Calculated properties

VNbO<sub>4</sub> in Pmma, Co<sub>V</sub>, site fraction 1/4 by PBEsol (remark: doubtful) → substitution energy 3.00 eV
CdHg<sub>4</sub>Zn<sub>2</sub>Te<sub>7</sub> in Imm2, Se<sub>Te</sub> (site 3 of 7), site fraction 1/14 by PET-OMat-S (machine-learned potential) → substitution energy -0.19 eV
BaPtCu in P-6m2, Ga<sub>Pt</sub>, site fraction 1/8 by OFR2 (remark: doubtful: it includes the strain energy of another functional's geometry) → substitution energy 0.64 eV
Hg<sub>2</sub>Zn<sub>3</sub>S<sub>4</sub>Se in Cm, Sb<sub>S</sub> (site 3 of 4), site fraction 1/20 by r2SCAN → substitution energy 2.52 eV